DFT results

When CHNH* dissociation to CH* + NH* on Al3Ta(110)-Al is calculated with optB88-vdW//rev-vdW-DF2 (remark: not checked against measurements), the reaction energy for separately adsorbed reactants and products is -0.99 eV.